Computed values

- Cu₂Al (space group No. 139): r²SCAN density ρ 6.95 g/cm3, signed distance to the hull of all other phases (positive above) 11 meV per atom, E_coh 4.02 eV atom⁻¹, Fermi-level density of states 0.22 per eV per atom